[RPBE//rev-vdW-DF2] bond cleavage in Si3H8* yielding SiH3SiH2SiH2* and H* on the Co/Si-terminated (100) facet of CoSi decorated with Si adatoms at 13.7 nm⁻², 1.17 nm² of surface per periodic cell: reverse Ea relative to isolated adsorbed products = 2.11 eV, energy of the activated complex relative to the reactant in the gas phase = 1.17 eV
[DD-PBE0 on r2SCAN geometries] an extra Ni atom in hydrogenated amorphous carbon (a-C:H) with 36% H, charge +2, Fermi level at mid-gap, mean over cells' lowest sites (remark: not checked against measurements; the glass is a bond-switching model; charge or spin leaves the guest in some cells; an electronic state is unsure): incorporation energy relative to an isolated Ni atom = 1.48 eV
[r²SCAN] InGaZnO4 quenched into the amorphous state at 270 K ps⁻¹, Zn atom (bonded to 4 O; to 3 O without the defect; 3.43 Å from the defect) at an O vacancy with one H 4.0 Å away (charge -1; as H on metal; the missing O was bonded to 2 In and 1 Ga; the metals nearest to the vacant site are Zn at 1.7 Å, In at 2.0 Å, In at 2.5 Å, Zn at 3.0 Å and Ga at 3.5 Å) (remark: such values missed their lab check; a learned potential made the glass; it may ionize in a larger cell; metals trap two of the electrons, and in HSE06 such forms are almost never as stable as charge +1): ⁶⁷Zn quadrupolar coupling constant C_Q = -24.1 MHz, quadrupole asymmetry parameter η = 0.75
[RPBE-D3//r2SCAN+rVV10] SiH2I2 adsorbed on hydroxylated wurtzite ZnO(0001), with 5.6 bridging OH per nm², coverage 0.92 per nm², intact (remark: not checked against measurements; the slab has an unscreened polarization field; at best metastable, as a reacted form is lower in r2SCAN+rVV10; a bond of the surface opens): E_ads (negative for stable adsorption) = -1.65 eV
[RPBE//rev-vdW-DF2] reaction Al(iPr-amd)Cl* → Al(iPr-amd)* + Cl* on Al-terminated Ni2Al3(10-11), iPr-amd: N,N'-diisopropylacetamidinate: transition-state energy relative to the adsorbed reactant = 0.60 eV
[PBEsol on r2SCAN geometries] NbSi2 (space group P6222), Li on Si's site (remark: not checked against measurements): heat of solution of lithium (references: bulk Li and bulk Si) = 1.42 eV
[HSE06 on r2SCAN geometries] amorphous InZnO_x (In/Zn = 1/1), H atom (of a hydroxyl; nearest O at 0.975 and 2.12 Å; its O has In at 2.13 Å (which has 6 O), In at 2.24 Å (6 O)) at interstitial H (charge +1; as a hydroxyl; nearest metals In at 2.6 Å, In at 2.6 Å, In at 2.8 Å, Zn at 2.9 Å and Zn at 3.1 Å) (remark: such values missed their lab check, which had only other elements; a learned potential made the glass): ²H quadrupole coupling C_Q (eQV_zz/h) = 0.271 MHz, quadrupole asymmetry parameter η = 0.04
[r2SCAN+rVV10 on r2SCAN geometries] reconstruction of clean monoclinic HfO2(001) in which S was then put in place of O at 11.4 per nm², recoil ejection of Hf from the surface, 0 K, 1.06 nm² cell, Hf kicked outward along the normal, 2 Hf-O and 5 Hf-S bonds to the surface, 1.36 Å below the topmost atom (remark: not checked against measurements): vertical dissociation energy for removing a neutral hafnium atom at fixed geometry = 18.05 eV
[r2SCAN on r2SCAN+rVV10 geometries] bare W(110), reacted SF4 (split into S (on W) and 4 × F (on W)), coverage 0.88 per nm² (remark: other products may be lower): electron work function (EWF) with adsorbate = 4.97 eV
[LAK on r2SCAN geometries] a-InGaZnO (In:Ga:Zn = 4:1:1), O atom (bonded to 2 In and 1 Ga at 1.89 to 2.10 Å), no defects, quench #6 (remark: such values missed their lab check; a learned potential made the glass): ¹⁷O quadrupolar coupling constant C_Q = 2.21 MHz
[optB88-vdW//rev-vdW-DF2] reaction Ti(N(CH3)2)2Cl2* → Ti(CH3NCH2)(N(CH3)2)Cl2* + H* on Al-terminated Al3Ti(110) precovered with 2.9 N(CH3)2 per nm², 1.4 nm² of surface per periodic cell (remark: the same calculation in rev-vdW-DF2 missed its lab check on clean surfaces' barriers; the layer rearranges into a higher form than its reference, and a lower one may exist; the program warned about an electronic state): transition-state energy relative to the adsorbed reactant = 1.30 eV
[transition-state theory on HSE06-D3(BJ)//r2SCAN+rVV10 with a CCSD(T) cluster correction] β-Si3N4(0001) with 6.0 NH2 and 6.0 NH per nm², etch step (*N)2(*NH)GeF + HCl(g) → (*N)2GeClF···*NH2 (HCl adding across the Ge-N back bond (to *NH); Ge in place of the reacting Si atom), 1.50 nm² cell (remark: r2SCAN+rVV10 missed its lab check on barriers; a higher saddle may lie on the way; a proton is already shared or passed in the adsorbed state): common logarithm of the rate coefficient in s⁻¹ for crossing the barrier from the adsorbed state at 25 °C = -8.1, common logarithm of the rate coefficient in s⁻¹ for crossing the barrier from the adsorbed state at 250 °C = 1.0, common logarithm of the rate coefficient in s⁻¹ for crossing the barrier from the adsorbed state at 600 °C = 5.9
[r2SCAN+rVV10] glassy ZrF4, reaction Zr* + 4 F* + CO(g) → Zr vacancy + ZrF4(CO)(g) at a top Zr atom (originally bonded to 6 F), simulation cell with a 1.39 nm² cross-section parallel to the surface (remark: not checked against measurements; one site of one small amorphous model): overall reaction energy per atom removed = 2.63 eV
[ωB97M-V/SMD//B3LYP-D4] breaking of the Sn-O bond in a cluster model of SnO, Sn(OH)-OSnOH, by HF with H3O⁺ participation in the aqueous phase, with 3 extra waters treated explicitly, 1 mol L⁻¹ preassembled etchant, metal first coordinates the incoming group (remark: this method missed its lab check; includes the metal's uptake of water; the metal may hold too few waters; forms with a further bridge, which can be much lower, were left out): Gibbs free energy of the reactant complex relative to the separated reactants at 25 °C = -138.0 kJ mol⁻¹, Gibbs energy of activation Δ‡G for TS1 measured from the isolated reactants (formation of the Sn-F bond, 25 °C) = -118.9 kJ mol⁻¹, Gibbs free energy of the intermediate (bond intact, new non-water ligand on the metal) relative to the separated reactants at 25 °C = -163.1 kJ mol⁻¹, ΔGPC relative to isolated reactants (T = 25 °C) = -143.1 kJ mol⁻¹
[LAK on r2SCAN geometries] amorphous GaZnO_x (Ga/Zn = 5/1), O atom (of a hydroxyl; neighbours Ga at 1.86 Å (which has 4 O), Ga at 2.04 Å (5 O); H at 1.007 Å; 1.01 Å from the defect) at interstitial H (charge +1; as a hydroxyl; nearest metals Ga at 2.3 Å, Ga at 2.5 Å, Zn at 2.6 Å, Ga at 2.6 Å and Zn at 3.1 Å) (remark: such values missed their lab check; a learned potential made the glass): ¹⁷O quadrupolar coupling constant C_Q = 5.24 MHz, quadrupole asymmetry parameter η = 0.61
[r2SCAN+rVV10] MgF2 surface with (110) orientation, ligand transfer F* + Ga(CH3)3 → CH3* + GaF(CH3)2, which hands CH3 to a top Mg atom (originally bonded to 5 F), simulation cell with a 1.58 nm² cross-section parallel to the surface (remark: this method missed its lab check on barriers; a higher saddle may lie on the way; a lower path may exist; no saddle was found; the ligand ends on another atom): overall activation energy with desorption included, taken as the largest climb from any state to a later one = 2.70 eV